DFT results

* otherwise H-covered Si(111), band of the rock of SiH3 bonded to Si (2 modes per cell) at the reacting site after the step SiH4(g) → SiH3* + H* (at two neighbouring top atoms (bare Si and bare Si)), 1.2 nm² cell: PBEsol (remark: not checked against measurements; the product may have lower forms) out-of-plane IR intensity per cell 0.0 km/mol